| Formula | Symmetry | System | Method | Remark | Formation energy [eV/atom] |
|---|---|---|---|---|---|
| Cd2AsI | P3m1 | - | PBEsol+D3(BJ) | doubtful: it includes the strain energy of another functional's geometry | -0.2 |
| KLiTa₂O₆ | R3 | - | PBE | doubtful: it includes the strain energy of another functional's geometry | -2.6 |
| TaSiC₂ | P3m1 | P3m1 order with 38% unlike pairs | PET-OMAD-S (machine-learned potential) | - | 0.0 |
| Mn₃Ru₃Ge₂ | Amm2 | - | PET-OMat-S (machine-learned potential) | - | 0.0 |